Calculated properties

* hydroxylated α-quartz SiO₂(101̄0) with 7.6 vicinal silanols nm⁻², etch step (*O)3SiF + H2O(g) → (*O)2SiF(OH) + *OH (H2O breaking the Si-O back bond), 1.31 nm² cell: rev-vdW-DF2//r2SCAN+rVV10 (remark: r2SCAN+rVV10 missed its lab check on barriers) E_a (from the adsorbed state) 1.50 eV, TS energy relative to isolated reactants 0.74 eV, reverse activation energy 1.03 eV